* clean W(110), (cyclopentadienyl)tris(dimethylamido)hafnium adsorbed on a full inhibitor layer of N,N-dimethylaniline (bound by PhNMe2 → C8H10N* + ½ H2; 2.0 per nm²), less one molecule per cell,, 1.48 nm² supercell: r2SCAN+rVV10 closest C···W contact, C of the molecule to W of the surface 2.15 Å, precursor Hf height above the top non-hydrogen atom of the undisturbed layer 1.0 Å, sum of the Bader net atomic charges over the adsorbed molecule -1.19 e